| compound | symmetry | method | saturation magnetic polarisation Js [T] | DOS spin polarization at EF [%] |
|---|---|---|---|---|
| Al4Ni15Mg | P4/mmm, tetragonal | DFT (r2SCAN) | 0.26 | -59 |